Computed values

tetragonal V4Pd5(001) surface (space group I4/mmm, no. 139), slab thickness = 7.4 Å; HISS; DOS near E_F (about ±0.2 eV) 0.505 states/eV per atom
orthorhombic ScTa2Ru(010) surface (space group Immm, no. 71), slab thickness = 9.0 Å; v2-sregTM; DOS near E_F (about ±0.2 eV) 0.882 states/eV per atom
PtTe5 (space group Cmmm); DFT-r2SCAN; DOS near E_F (about ±0.2 eV) 0.256 states/eV per atom
rhombohedral Hf2GaN(11-20) surface (space group R-3m, no. 166), slab thickness = 7.9 Å; DFT-HSE06; DOS near E_F (about ±0.2 eV) 0.408 states/eV per atom
orthorhombic NbCoGe(010) surface (space group Pnma, no. 62), slab thickness = 7.4 Å; DFT-r2SCAN; DOS near E_F (about ±0.2 eV) 0.949 states/eV per atom
In3PAs2 (space group P-3m1), (10-10) surface, 13.7 Å film; DFT-r2SCAN; DOS near E_F (about ±0.2 eV) 0.457 states/eV per atom
rutile-type ruthenium oxide; DFT-PBEsol; DOS near E_F (about ±0.2 eV) 0.582 states/eV per atom
tetragonal NbCuAl(100) surface (space group I4mm, no. 107), slab thickness = 7.2 Å; BEEF-vdW; DOS near E_F (about ±0.2 eV) 0.699 states/eV per atom
cubic MnRhNiGa (space group F-43m, no. 216); PBEsol+SOC; DOS near E_F (about ±0.2 eV) 0.636 states/eV per atom; largest single-site spin moment (m_max) 3.477 Bohr magnetons; largest orbital moment magnitude on any atom 0.031 Bohr magnetons
TaMoN (space group Cm), (010) surface, 7.3 Å film; DFT-HSE06; DOS near E_F (about ±0.2 eV) 0.413 states/eV per atom
tetragonal BaAuAgGe2(100) surface (space group I-4m2, no. 119), slab thickness = 6.9 Å; DFT-HSE06; DOS near E_F (about ±0.2 eV) 0.400 states/eV per atom
tetragonal ordered Ba0.8Sr0.2Zn(110) surface (space group P4/mmm, no. 123), slab thickness = 11.2 Å; DFT-r2SCAN; DOS near E_F (about ±0.2 eV) 0.933 states/eV per atom
tetragonal ZrAg2In(110) surface (space group P4mm, no. 99), slab thickness = 9.0 Å; r2SCAN+D3(BJ)-ATM; DOS near E_F (about ±0.2 eV) 0.767 states/eV per atom
tetragonal TiTa(001) surface (space group P4/nmm, no. 129), slab thickness = 19.3 Å; r2SCAN+rVV10; DOS near E_F (about ±0.2 eV) 1.590 states/eV per atom
YPdGa2 (space group Cmcm), (010) surface, 10.0 Å film; DFT-PBEsol; DOS near E_F (about ±0.2 eV) 0.522 states/eV per atom
tetragonal RhPtCu4 (space group P4/mmm, no. 123); WC; DOS near E_F (about ±0.2 eV) 0.783 states/eV per atom
LaPdIn (space group P-62m); r2SCAN+SOC; DOS near E_F (about ±0.2 eV) 0.770 states/eV per atom
trigonal La6Co2Pd(11-20) surface (space group P-31m, no. 162), slab thickness = 13.9 Å; DFT-HSE06; DOS near E_F (about ±0.2 eV) 0.784 states/eV per atom
UBiTe (space group P4/nmm), (100) surface, 4.3 Å film; DFT-PBEsol; DOS near E_F (about ±0.2 eV) 2.571 states/eV per atom; spin polarisation in the vicinity of the Fermi level 94.94 %; largest single-site spin moment (m_max) 2.483 Bohr magnetons
cubic Ti2MoAu (space group Fm-3m, no. 225); DFT (LDA); DOS near E_F (about ±0.2 eV) 0.969 states/eV per atom; ⟨v_F⟩ 3.092 10⁵ m/s
YSc2Cu (space group Cmcm), (110) surface, 4.2 Å film; mBEEF; DOS near E_F (about ±0.2 eV) 1.554 states/eV per atom
monoclinic Zr8CN2(001) surface (space group C2/m, no. 12), slab thickness = 14.6 Å; SOGGA; DOS near E_F (about ±0.2 eV) 0.944 states/eV per atom
monoclinic TaMo3S4Se4 (space group Pm, no. 6), free-standing 2D crystal, 1 monolayer; HSE06+D3(BJ); DOS near E_F (about ±0.2 eV) 0.178 states/eV per atom
orthorhombic Sc3Rh(010) surface (space group Pnma, no. 62), slab thickness = 12.6 Å; vdW-DF2; DOS near E_F (about ±0.2 eV) 1.328 states/eV per atom